Crystal & Space group & Case & Functional & Remark & Result \\
\hline
V3Co & Pm-3n & Re substituting for Co, 1 in 8 & DFT-r2SCAN & - & density of states within about 0.4 eV of the Fermi level 0.864 states/eV per atom \\
CsCl-type CaPd & Pm-3m & neutral B interstitial, 32-atom cell & DFT-r2SCAN & - & density of states within about 0.4 eV of the Fermi level 0.380 states/eV per atom \\
MgRu₂Ge₂ & P4/mbm & neutral Mg-on-Ru antisite, 30-atom cell, from the pure elements & DFT-r2SCAN & - & formation energy 1.12 eV \\
(010)-oriented Pd₄BiAs₃ surface & Imm2 & 12.0 Å film & DFT-r2SCAN & - & work function 5.09 eV \\
Ca₂HfPbO₆ & P2₁/c & - & r2SCAN+rVV10 & - & mean electron effective mass 0.57 electron masses \\
Hf₂NbTi₂C₅ & R3̄m & - & DFT-PBEsol & - & density of states within about 0.4 eV of the Fermi level 0.227 states/eV per atom \\
BaO2 & Cmce & F substituting for O (site 1 of 2), 1 in 16 & DD-RSH-CAM & - & calculated gap between filled and empty levels 3.687 eV; net spin moment of the cell 1 μB; largest spin moment on one atom 0.416 μB \\
Ti₅MoZn₄ & P4/mmm & neutral Zn-on-Ti antisite (site 2 of 3), 40-atom cell & DFT-r2SCAN & - & mean outward shift of the defect site's first shell of neighbours -0.040 Å; largest shift of a host atom 0.116 Å \\
CuIn₆Sb₂ & P6̄2m & - & DFT-r2SCAN & - & formation energy 0.03 eV per atom \\
NbMoSe3Te & P-3m1 & S substituting for Se (site 3 of 3), 1 in 18 & r2SCAN+rVV10 & - & lattice constant a 3.431 Å; lattice constant c 26.59 Å; mean distance from the doped site to its 3 nearest neighbours 2.436 Å; change in volume per atom -0.498 % \\
KTiS2 & R3m & (11-20) surface, 3.5 Å film & TM & - & work function 2.99 eV \\
CaMn₂NAs & Cmcm & neutral Mn-on-As antisite, 30-atom cell, from the pure elements & DFT-r2SCAN & - & formation energy 4.06 eV \\
(001)-oriented AgAs₂ surface & P2₁/c & 3.9 Å film & rev-vdW-DF2 & doubtful: it includes the strain energy of another functional's geometry & surface energy 0.64 J/m² \\
Ru₃ZnSi₂ & P4/mmm & - & vdW-DF-C09 & - & density of states within about 0.2 eV of the Fermi level 0.639 states/eV per atom \\
(001)-oriented Nb₄Au surface & C2/m & 10.8 Å film & DFT-r2SCAN & - & surface energy 2.22 J/m² \\
(001)-oriented ZnInGa surface & C2/m & 6.0 Å film & DFT-PBEsol & - & calculated band gap 0.00 eV \\
Ba3SrMg2S4Br4 & Amm2 & - & AM05 & doubtful & hole mass (harmonic mean over directions) 0.765 m_e \\
(112̄0)-oriented HgGeSe surface & P3m1 & 9.8 Å film & DFT-PBEsol & - & surface energy 0.24 J/m² \\
Ti₃TaAl₄ & C2/m & Zn dopant on an Al site (site 1 of 2), 1 in 16 & DFT-r2SCAN & - & substitution energy 0.50 eV \\
(110)-oriented manganese aluminum surface & Pm3̄m & 10.3 Å film & optB86b-vdW & doubtful: it includes the strain energy of another functional's geometry & surface energy 2.02 J/m² \\
(101̄0)-oriented MgLaPd surface & P6̄2m & 19.8 Å film & mBEEF & doubtful: it includes the strain energy of another functional's geometry & surface energy 0.96 J/m² \\
titanium(III) chloride & - & sheet & DFT-PBEsol & - & net magnetic moment 0.25 μB per atom \\
kesterite-type CZTSe & - & Co dopant on a Cu site (site 1 of 2), 1 in 8 & DFT-r2SCAN & doubtful: the moment doesn't fit the electron count, so bands are partly filled on this k-mesh & net spin moment of the cell 2.427 μB; largest spin moment on one atom 2.249 μB \\
In₄S₂Se₃Te & Pm & sheet, 1 layer & r2SCAN+D3(BJ) & - & formation energy -0.60 eV per atom \\
Ba3Sr2Pd & Immm & In substituting for Pd, 16.7% In & DFT-r2SCAN & - & lattice constant a 4.535 Å; lattice constant b 6.421 Å; lattice constant c 22.58 Å; mean distance from the doped site to its 6 nearest neighbours 3.393 Å; change in volume per atom 2.513 % \\
Ag₂SnGeSi₂P₆ & P1 & - & DFT (LDA) & - & density of states within about 0.4 eV of the Fermi level 0.137 states/eV per atom \\
Zr₂Co₆B & Fm3̄m & - & DFT-r2SCAN & - & lattice constant a 7.522 Å \\
Hg2Zn4S5Se & P3m1 & neutral S-on-Hg antisite (site 1 of 2), 36-atom cell & DFT-r2SCAN & - & mean outward shift of the defect site's first shell of neighbours -0.021 Å; largest shift of a host atom 0.981 Å \\
V₂CdBr₆ & C2/m & sheet, 1 layer & SevenNet-l3i5+D3(BJ) (machine-learned potential) & not the ground state & cleavage energy 0.23 J/m² \\
Au₃Ag₃Al₂ & P6̄2m & Hg dopant on an Au site, 1 in 9 & DFT-PBEsol & - & substitution energy 0.88 eV \\
HfNbN & P4/nmm & - & PBEsol+DMFT & - & largest lasting moment of a d shell in the paramagnet 0.082 μB; largest instantaneous moment of a d shell 1.707 μB; mass enhancement of the quasiparticles 1.077 \\
(010)-oriented Cu₂CdGeS₃Se surface & Cm & 3.9 Å film & HSE03 & - & calculated smallest direct gap 2.709 eV \\